| Compound | Method | Remark | log10 of the forward rate constant in s⁻¹ at 200 °C | log10 of the forward rate constant in s⁻¹ at 300 °C | log10 of the forward rate constant in s⁻¹ at 400 °C | log10 of the fraction of gas-phase collisions with the surface that lead to reaction at 300 °C |
|---|---|---|---|---|---|---|
| I transfer from adsorbed cyclo[CH(SiI3)CHCHCHCH] to the Si-terminated tetragonal MoSi2(112) surface to form adsorbed cyclo[CH(SiI2)CHCHCHCH] | harmonic transition-state theory on optB88-vdW//rev-vdW-DF2 | the same calculation in rev-vdW-DF2 missed its lab check on barriers; the barrier may be too low, as DFT didn't follow the whole path | 8.8 | 9.5 | 10.1 | 0.0 |